Simulation summary

crystal & symmetry & system & theory & remark & direction-averaged residual resistivity per atomic percent in the dilute limit [μΩ cm per at.%] \\
\hline
Ni5Al3 & Cmmm & interstitial N next to a vacancy of Ni, vacancy on the 4e Ni site, with the a axis shorter than b & LAK + defect scattering theory & not checked against measurements & 41.4 \\
Pt2Si & I4/mmm & interstitial N next to a vacancy of Si, in a hole beside the vacant site & PBEsol + defect scattering theory & not checked against measurements & 24.9 \\
ScSi & Cmcm & interstitial N next to a vacancy of Sc & LAK + defect scattering theory & not checked against measurements; probably only metastable against splitting into two defects; another form has nearly the same energy & 60.6 \\
HfSi$_2$ & Cmcm, #63 & complex formed by a Hf monovacancy and a C interstitial defect & RPBE + defect scattering theory & not checked against measurements & 75.1 \\